Simulation summary

compound	space group	theory	electrical resistivity along the a axis at 300 K [μΩ-cm]	resistivity parallel to c at 300 K [μΩ-cm]
Bi2SbTe	R-3m	PBEsol + SOC	22	20